First-principles data

trigonal SrFeIrSe<sub>6</sub> (P312, trigonal) was studied in DFT (PBEsol), where its magnetization M equals 0.12 μB/atom.